{"formula": "SrIr2O6", "sg": "P-31m", "case": "[0001] axis strained uniaxially by +1.5%", "xc": "r2SCAN", "net magnetization [μB/atom]": 0.24}
{"formula": "MnTeS2", "sg": "R-3m", "case": "under biaxial strain of +2% in the (0001) plane, other dimensions fixed", "xc": "r²SCAN-L", "net magnetization [μB/atom]": 0.55}
{"formula": "VCu3", "sg": "P63/mmc", "xc": "BLYP+SOC", "remark": "not the ground state; doubtful: it includes the strain energy of another functional's geometry", "relative energy vs. the P4/mmm polymorph [meV atom⁻¹]": 113.2}
{"formula": "CaF2-type nickel disilicide", "case": "(001) plane strained biaxially by +0.75%", "xc": "rSCAN", "N(E) within ~0.2 eV of EF [states/eV per atom]": 0.271, "mean Fermi velocity ⟨vF⟩ [10⁵ m/s]": 7.186}
{"formula": "AgIn2Sb", "sg": "P4/mmm", "xc": "PBEsol", "E_form [eV per atom]": 0.12}
{"formula": "In3N2As", "sg": "I-4m2", "xc": "LDA", "Debye temperature from elastic constants [K]": 266.2}
{"formula": "Bi2Si2O7", "sg": "Fd-3m", "xc": "MACE-MPA-0 (machine-learned potential)", "frequency of the lowest Γ-point optical mode (negative values denote imaginary frequencies) [cm-1]": -61.85}
{"formula": "Y3MnO", "sg": "P4/mbm", "xc": "LAK", "remark": "doubtful: it includes the strain energy of another functional's geometry", "E_form [eV per atom]": -1.27}